α-cristobalite SiO2(101) with 4.9 single silanols per nm², reaction O-WF5* + HCOOH → O-WF4(O2CH)* + HF (co-reactant's ligand exchange; following O-H* + WF6 → O-WF5* + HF; the grafted W is bonded to one O of the surface), 1.63 nm² cell; r2SCAN+rVV10 (remark: charges from the smooth valence density); Bader charge of the reacting W atom at the transition state: 3.35 e; Bader charge of the reacting F atom at the transition state: -0.80 e; Bader charge of the reacting H atom at the transition state: 0.75 e